Computed values

r2SCAN+rVV10 run on a-Ge9As47Te44 (remark: a learned potential made the glass) finished: mass density (ρ) = 5.23 g/cc
a learned potential run on a-Si0.58Al0.25La0.17O0.914N0.584 finished: mass density (ρ) = 3.557 g/cc, atomic number density = 77.052 atoms/nm³, mean coordination of the cations = 4.580
DFT (r2SCAN) run on Fe50Ni25B25 amorphous alloy (at.%) (remark: a learned potential made the glass) finished: mass density (ρ) = 7.56 g/cc
r2SCAN+rVV10 run on a-Ge5Si7Te61Se27 (remark: a learned potential made the glass) finished: mass density (ρ) = 5.027 g/cc, Young's modulus of elasticity = 16.504 GPa, mean coordination = 2.367, average bond length = 2.614 Å, formation energy = -0.018 eV per atom
r2SCAN+rVV10 run on amorphous 34.8Nb2O5·43.5HfO2·10.1Ta2O5·11.6TiO2 (remark: a learned potential made the glass) finished: mass density (ρ) = 5.94 g/cc
r2SCAN+rVV10 run on a-Ge17Te28Se55 (remark: a learned potential made the glass) finished: mass density (ρ) = 4.66 g/cc
r2SCAN+rVV10 run on a-Ge32Sb29Te29Se10 (remark: a learned potential made the glass) finished: mass density (ρ) = 5.63 g/cc
r2SCAN+rVV10 run on amorphous 61.9HfO2·19Al2O3·19ZrO2 (remark: a learned potential made the glass) finished: mass density (ρ) = 7.11 g/cc
r2SCAN+rVV10 run on a-Ge21As22Se51S6 (remark: a learned potential made the glass) finished: mass density (ρ) = 4.240 g/cc, Young's modulus of elasticity = 17.712 GPa, mean coordination = 2.647, average bond length = 2.399 Å, formation energy = -0.126 eV per atom
DFT (r2SCAN) run on Fe49Co27Al10B14 amorphous alloy (remark: a learned potential made the glass; some cells are partly ordered) finished: mass density (ρ) = 7.21 g/cc
DFT (r2SCAN) run on amorphous Co91Ta5Zr4 (remark: a learned potential made the glass; some cells are partly ordered) finished: mass density (ρ) = 9.43 g/cc
r2SCAN+rVV10 run on a-As10Se60S30 (at.%) (remark: a learned potential made the glass) finished: mass density (ρ) = 3.61 g/cc